DFT results

crystal & system & method & remark & result \\
\hline
clean Ru(0001) surface & reaction HfCp(OMe)3 → C8H13HfO3* + H* (by C-H scission; HfCp(OMe)3 = (cyclopentadienyl)trimethoxohafnium) at a full inhibitor layer of butanethiol (bound by BuSH → C4H9S* + ½ H2; 5.7 per nm²), less one molecule per cell,, surface cell area 1.57 nm², p = 10 Pa & transition-state theory on r²SCAN+rVV10 & not checked against measurements; an unconfirmed saddle; with estimated vibrations & Arrhenius E_a of the reaction from the adsorbed state at 250 °C 1.18 eV; log10 A (s⁻¹), reaction from the adsorbed state, 250 °C 8.4; lg(k/s⁻¹) for the reaction starting from the adsorbed state, 250 °C -3.0; log10(k_rev/s⁻¹) at 250 °C 5.7; log10 of the fraction of impinging molecules that react at 250 °C -15.3 \\
bare Pt(111) & reaction Ru(tmm)(CO)3 → Ru(tmm)(CO)2* + CO* (Ru(tmm)(CO)3 = tricarbonyl(trimethylenemethane)ruthenium) at a full inhibitor layer of (dimethylamino)trimethylsilane (bound by SiMe3(NMe2) → SiC5H14N* + ½ H2; 1.8 per nm²), 1.67 nm² cell, gas at 10 Pa & transition-state theory on rev-vdW-DF2//r²SCAN+rVV10 & not checked against measurements; from a constrained structure, not a true saddle; the inhibitors move aside, over an unknown barrier; the top may be a constrained point on the way into the layer; with estimated vibrations & Arrhenius E_a of the reaction from the adsorbed state at 250 °C 1.09 eV; lg(k/s⁻¹) for the reaction starting from the adsorbed state, 250 °C 1.6; log10(k_rev/s⁻¹) at 250 °C -9.3; log10 of the fraction of impinging molecules that react at 250 °C -12.9 \\